Computed values

| Formula | Symmetry | Functional | Remark | Result |
|---|---|---|---|---|
| Ca₂AgAlTe₄ (calcium silver aluminum telluride) | I4̄2m | PET-OMAD-S (machine-learned potential) | - | C11 36.21 GPa; C12 32.15 GPa; C13 31.63 GPa; C33 47.76 GPa; C44 -9.52 GPa |
| Ca2Sc2O5 | P4/mmm | BLYP | doubtful: the cell is unstable against strain in DFT | C11 147.9 GPa; C12 177.0 GPa; C13 61.24 GPa; C33 157.6 GPa; C44 30.68 GPa |
| KMg₄P₃ (potassium magnesium phosphide) | P4/mmm | PBEsol | - | C11 92.98 GPa; C12 14.33 GPa; C13 7.97 GPa; C33 44.30 GPa; C44 -0.19 GPa |
| ZrTiTa₂Si₂ (zirconium titanium tantalum silicide) | P4mm | HSE06 | doubtful: the cell is unstable against strain in DFT | C11 197.8 GPa; C12 211.6 GPa; C13 84.16 GPa; C33 359.6 GPa; C44 88.95 GPa |
| CrTaF₆ (chromium tantalum fluoride) | Fm3̄m | PBEsol | doubtful: the cell is unstable against strain in DFT | C11 -76.52 GPa; C12 85.70 GPa; C44 3.93 GPa |
| BaZrS₃ (barium zirconium sulfide) | R3̄c | MACE-MPA-0 (machine-learned potential) | - | C11 96.12 GPa; C12 74.69 GPa; C13 47.21 GPa; C33 98.45 GPa; C44 -21.85 GPa |
| MgPtSi (magnesium platinum silicide) | P4/nmm | PET-OMAD-S (machine-learned potential) | doubtful: the cell is unstable against strain in DFT | C11 134.4 GPa; C12 27.68 GPa; C13 84.85 GPa; C33 167.7 GPa; C44 29.15 GPa |
| MgZnCdSnSe4 | I-4 | PBEsol | doubtful: the cell is unstable against strain in DFT | C11 55.63 GPa; C12 42.15 GPa; C13 43.63 GPa; C33 58.42 GPa; C44 -17.51 GPa |
| PbInFeF₆ (lead indium iron fluoride) | P3m1 | PBEsol | doubtful: the cell is unstable against strain in DFT | C11 53.91 GPa; C12 23.45 GPa; C13 7.76 GPa; C33 30.54 GPa; C44 -287.2 GPa |
| ZrMo₂Se₈ (zirconium molybdenum selenide) | P3̄m1 | PET-OMAD-S+D3(BJ) (machine-learned potential) | doubtful: it relaxed to a cell whose proportions differ from the given one's by over 8% | C11 51.96 GPa; C12 65.81 GPa; C13 24.47 GPa; C33 26.86 GPa; C44 9.84 GPa |
| Pb3ZnSe2Te2 | R3m | PBEsol | doubtful: the cell is unstable against strain in DFT | C11 -410.4 GPa; C12 508.1 GPa; C13 27.97 GPa; C33 52.86 GPa; C44 -476.0 GPa |
| intermetallic ZrWNb₂ | Fm3̄m | MACE-MPA-0 (machine-learned potential) | - | C11 221.2 GPa; C12 113.7 GPa; C44 -4.57 GPa |
| KIBr2 | P63/mmc | MACE-MPA-0 (machine-learned potential) | - | C11 13.22 GPa; C12 6.97 GPa; C13 9.39 GPa; C33 19.91 GPa; C44 -1.08 GPa |
| TiWCrC₃ (titanium tungsten chromium carbide) | P3m1 | SevenNet-l3i5 (machine-learned potential) | - | C11 424.4 GPa; C12 266.5 GPa; C13 274.9 GPa; C33 486.2 GPa; C44 -647.8 GPa |
| Ca₂ZrTiN₄ (calcium zirconium titanium nitride) | P4mm | SevenNet-l3i5 (machine-learned potential) | - | C11 129.9 GPa; C12 131.7 GPa; C13 89.16 GPa; C33 189.4 GPa; C44 47.18 GPa |
| intermetallic RhPt₄Al₅ | P4/m | PET-MAD-S 1.6 (machine-learned potential) | - | C11 213.5 GPa; C12 103.8 GPa; C13 178.6 GPa; C33 160.1 GPa; C44 91.33 GPa |
| Ge1 Se3 Sn2 | P3m1 | PBEsol | - | C11 99.70 GPa; C12 25.19 GPa; C13 35.34 GPa; C33 60.98 GPa |
| Zr₃TiV₄Ge₄ (zirconium titanium vanadium germanide) | I4mm | PET-MAD-S 1.6 (machine-learned potential) | - | C11 282.1 GPa; C12 36.99 GPa; C13 78.78 GPa; C33 270.5 GPa; C44 78.42 GPa |
| MgAuCuSn | F-43m | PBEsol | doubtful: the cell is unstable against strain in DFT | C11 77.16 GPa; C12 95.37 GPa; C44 13.78 GPa |
| intermetallic Sc₃Co | P6₃/mmc | PBEsol | doubtful: the cell is unstable against strain in DFT | C11 64.48 GPa; C12 77.47 GPa; C13 75.60 GPa; C33 110.9 GPa; C44 -50.47 GPa |
| Au₂InSnSb₂ (gold indium tin antimonide) | R3m | PET-OMat-S (machine-learned potential) | - | C11 72.49 GPa; C12 59.32 GPa; C13 60.81 GPa; C33 52.93 GPa; C44 0.31 GPa |
| AgPtAs (silver platinum arsenide) | F4̄3m | PET-OMat-S (machine-learned potential) | - | C11 116.9 GPa; C12 114.4 GPa; C44 -12.22 GPa |
| ZrTiW₂Si₂ (zirconium titanium tungsten silicide) | P4mm | PBEsol | doubtful: the cell is unstable against strain in DFT | C11 203.2 GPa; C12 270.8 GPa; C13 101.0 GPa; C33 383.1 GPa; C44 69.94 GPa |
| intermetallic BaMgIn₂ | Fm3̄m | SevenNet-0 (machine-learned potential) | - | C11 38.30 GPa; C12 28.87 GPa; C44 -4.06 GPa |